Simulation summary

gaseous SiCpMe⁻, doublet, rearranged, anion of: (cyclopentadienyl)(methyl)silicon / ωB97X-D3(BJ) / Hirshfeld partial charge on silicon -0.23 e / Hirshfeld spin on Si 0.78
gaseous SiEt(NMe2)2, name: bis(dimethylamido)(ethyl)silicon / ωB97X-D3(BJ) / Hirshfeld partial charge on silicon 0.28 e / charge on the ethyl moiety from Hirshfeld population analysis -0.08 e / minimum Hirshfeld charge of any NMe2 ligand -0.12 e / maximum Hirshfeld charge among the dimethylamido ligands -0.08 e / Hirshfeld spin on Si 0.65 / Hirshfeld spin pop. on Et 0.11